DFT-PBEsol predicts that CuSnCl3 in Pm has a mean bond length between the Cu site and its 5 nearest neighbours of 2.529 Å.